Calculated properties

When tetragonal HfZrTiSiO<sub>8</sub> in I-4m2 is calculated with DFT (PBE), the bulk modulus is 201 GPa.